Simulation summary

Task: estimate the DFT-r2SCAN result for Pd(BF$_4$)F [P4/n, no. 85].
Answer: average on-site harmonic force constant for palladium 220 N/m, average on-site harmonic force constant for boron 566 N/m and average on-site harmonic force constant for fluorine 200 N/m

Q: What does DFT-r2SCAN give for SrSbF$_5$ [P2$_1$/c, no. 14]?
A: The average on-site harmonic force constant for strontium is 115 N/m, the average on-site harmonic force constant for antimony is 343 N/m and the average on-site harmonic force constant for fluorine is 101 N/m.

Task: estimate the r2SCAN+rVV10 result for In2SbP [I-42d].
Answer: average on-site harmonic force constant for indium 125 N/m, average on-site harmonic force constant for antimony 140 N/m and average on-site harmonic force constant for phosphorus 154 N/m

Q: What does DFT-r2SCAN give for Hf$_3$Ni$_3$As$_4$ [I$\bar{4}$3d, no. 220]?
A: The average on-site harmonic force constant for hafnium is 138 N/m, the average on-site harmonic force constant for nickel is 182 N/m and the average on-site harmonic force constant for arsenic is 166 N/m.

Q: What does DFT-r2SCAN give for Ba2ScHO3 [I4mm]?
A: The average on-site harmonic force constant for barium is 104 N/m, the average on-site harmonic force constant for scandium is 275 N/m, the average on-site harmonic force constant for oxygen is 131 N/m and the average on-site harmonic force constant for hydrogen is 33 N/m.

Q: What does r2SCAN+rVV10 give for Mg$_2$Ga$_2$Te$_5$ [P$\bar{3}$m1, no. 164]?
A: The average on-site harmonic force constant for magnesium is 62 N/m, the average on-site harmonic force constant for gallium is 120 N/m and the average on-site harmonic force constant for tellurium is 93 N/m.

Task: estimate the DFT-r2SCAN result for LaC$_2$IO$_6$ [C2/c, no. 15].
Answer: average on-site harmonic force constant for lanthanum 174 N/m, average on-site harmonic force constant for carbon 870 N/m, average on-site harmonic force constant for iodine 118 N/m and average on-site harmonic force constant for oxygen 385 N/m

Task: estimate the r2SCAN+U result for vanadium(III) oxide (V$_2$O$_3$) [P$\bar{1}$, no. 2].
Answer: average on-site harmonic force constant for vanadium 291 N/m and average on-site harmonic force constant for oxygen 213 N/m

Q: What does DFT-r2SCAN give for AgBiOSe [P4/nmm, no. 129]?
A: The average on-site harmonic force constant for silver is 58 N/m, the average on-site harmonic force constant for bismuth is 116 N/m, the average on-site harmonic force constant for oxygen is 112 N/m and the average on-site harmonic force constant for selenium is 70 N/m.

Q: What does DFT-r2SCAN give for Ti2AlC [R-3m]?
A: The average on-site harmonic force constant for titanium is 248 N/m, the average on-site harmonic force constant for aluminum is 81 N/m and the average on-site harmonic force constant for carbon is 269 N/m.

Task: estimate the DFT-r2SCAN result for Bi(BF$_4$)$_3$ [P6$_3$/m, no. 176].
Answer: average on-site harmonic force constant for bismuth 185 N/m, average on-site harmonic force constant for boron 571 N/m and average on-site harmonic force constant for fluorine 217 N/m

Q: What does DFT-r2SCAN give for kappa-gallium(III) oxide?
A: The average on-site harmonic force constant for gallium is 309 N/m and the average on-site harmonic force constant for oxygen is 254 N/m.

Q: What does DFT-r2SCAN give for barium orthotellurate (Ba$_3$TeO$_6$) [R$\bar{3}$, no. 148]?
A: The average on-site harmonic force constant for barium is 109 N/m, the average on-site harmonic force constant for tellurium is 661 N/m and the average on-site harmonic force constant for oxygen is 162 N/m.

Task: estimate the r2SCAN+U result for delafossite palladium cobaltate.
Answer: average on-site harmonic force constant for cobalt 533 N/m, average on-site harmonic force constant for palladium 242 N/m and average on-site harmonic force constant for oxygen 338 N/m

Q: What does r2SCAN+rVV10 give for C$_8$H$_4$O$_4$Sn [C2, no. 5]?
A: The average on-site harmonic force constant for tin is 136 N/m, the average on-site harmonic force constant for hydrogen is 229 N/m, the average on-site harmonic force constant for carbon is 798 N/m and the average on-site harmonic force constant for oxygen is 401 N/m.

Q: What does DFT-r2SCAN give for epsilon-lutetium sulfide?
A: The average on-site harmonic force constant for lutetium is 138 N/m and the average on-site harmonic force constant for sulfur is 115 N/m.

Task: estimate the r2SCAN+U result for MgFeSn$_2$O$_6$ [P1, no. 1].
Answer: average on-site harmonic force constant for magnesium 144 N/m, average on-site harmonic force constant for iron 146 N/m, average on-site harmonic force constant for tin 431 N/m and average on-site harmonic force constant for oxygen 209 N/m

Task: estimate the r2SCAN+U result for W(PO4)F [C2/c].
Answer: average on-site harmonic force constant for tungsten 535 N/m, average on-site harmonic force constant for phosphorus 1002 N/m, average on-site harmonic force constant for oxygen 366 N/m and average on-site harmonic force constant for fluorine 148 N/m

Q: What does r2SCAN+rVV10 give for Tl2Hg2PdCl8 [C2/m]?
A: The average on-site harmonic force constant for thallium is 23 N/m, the average on-site harmonic force constant for mercury is 133 N/m, the average on-site harmonic force constant for palladium is 231 N/m and the average on-site harmonic force constant for chlorine is 77 N/m.

Q: What does r2SCAN+U+rVV10 give for K$_4$MnBr$_6$ [R$\bar{3}$c, no. 167]?
A: The average on-site harmonic force constant for potassium is 29 N/m, the average on-site harmonic force constant for manganese is 69 N/m and the average on-site harmonic force constant for bromine is 43 N/m.

Q: What does DFT-r2SCAN give for pentavanadium trisilicide (V$_5$Si$_3$) [I4/mcm, no. 140]?
A: The average on-site harmonic force constant for vanadium is 202 N/m and the average on-site harmonic force constant for silicon is 222 N/m.

Task: estimate the DFT-r2SCAN result for thallium(I) perchlorate (TlClO$_4$) [Pnma, no. 62].
Answer: average on-site harmonic force constant for thallium 26 N/m, average on-site harmonic force constant for chlorine 1269 N/m and average on-site harmonic force constant for oxygen 332 N/m

Q: What does r2SCAN+rVV10 give for Ca4Bi2O [I4/mmm]?
A: The average on-site harmonic force constant for calcium is 79 N/m, the average on-site harmonic force constant for bismuth is 81 N/m and the average on-site harmonic force constant for oxygen is 91 N/m.

Q: What does r2SCAN+U+rVV10 give for MoC$_4$O$_4$F$_6$ [P$\bar{1}$, no. 2]?
A: The average on-site harmonic force constant for molybdenum is 273 N/m, the average on-site harmonic force constant for carbon is 855 N/m, the average on-site harmonic force constant for oxygen is 439 N/m and the average on-site harmonic force constant for fluorine is 283 N/m.

Q: What does r2SCAN+U give for MgIn$_6$WO$_{12}$ [P$\bar{1}$, no. 2]?
A: The average on-site harmonic force constant for magnesium is 189 N/m, the average on-site harmonic force constant for indium is 255 N/m, the average on-site harmonic force constant for tungsten is 462 N/m and the average on-site harmonic force constant for oxygen is 193 N/m.

Task: estimate the DFT-r2SCAN result for MgZn$_2$TeO$_6$ [C2/c, no. 15].
Answer: average on-site harmonic force constant for magnesium 177 N/m, average on-site harmonic force constant for zinc 180 N/m, average on-site harmonic force constant for tellurium 747 N/m and average on-site harmonic force constant for oxygen 243 N/m

Q: What does r2SCAN+rVV10 give for lithium thiocyanate (LiSCN) [Pnma, no. 62]?
A: The average on-site harmonic force constant for lithium is 33 N/m, the average on-site harmonic force constant for carbon is 750 N/m, the average on-site harmonic force constant for nitrogen is 580 N/m and the average on-site harmonic force constant for sulfur is 234 N/m.

Task: estimate the DFT-r2SCAN result for Ti$_2$B$_3$ [Cmcm, no. 63].
Answer: average on-site harmonic force constant for titanium 275 N/m and average on-site harmonic force constant for boron 273 N/m

Task: estimate the r2SCAN+rVV10 result for CuAu-ordered In$_{0.5}$Al$_{0.5}$As.
Answer: average on-site harmonic force constant for indium 143 N/m, average on-site harmonic force constant for aluminum 149 N/m and average on-site harmonic force constant for arsenic 165 N/m

Task: estimate the DFT-r2SCAN result for Na$_8$TiAs$_4$ [Fd$\bar{3}$m, no. 227].
Answer: average on-site harmonic force constant for sodium 33 N/m, average on-site harmonic force constant for titanium 206 N/m and average on-site harmonic force constant for arsenic 87 N/m

Task: estimate the r2SCAN+rVV10 result for WCl6 [P-3m1].
Answer: average on-site harmonic force constant for tungsten 360 N/m and average on-site harmonic force constant for chlorine 109 N/m

Q: What does DFT-r2SCAN give for La$_3$YO$_6$ [Ia$\bar{3}$, no. 206]?
A: The average on-site harmonic force constant for lanthanum is 212 N/m, the average on-site harmonic force constant for yttrium is 191 N/m and the average on-site harmonic force constant for oxygen is 122 N/m.